DFT results

ωB97M-V/SMD//B3LYP-D4 gives the first transition state (TS1) in the aqueous reaction of H2O with Si(GeH₃)₃-OH (SiGe model cluster, Si-O bond cleavage) (3 further explicit waters, in pure water, associative path; at this point: Si-O forms and H transfer) (remark: the vibrations don't confirm a saddle) a Si-O Wiberg bond order (bond to the leaving group) of 0.66, an intrinsic atomic orbital (IAO) charge on the Si center of 0.87 e, a partial charge on the leaving oxygen from intrinsic atomic orbital analysis of -0.86 e and a Wiberg bond index of the forming Si–O bond of 0.45.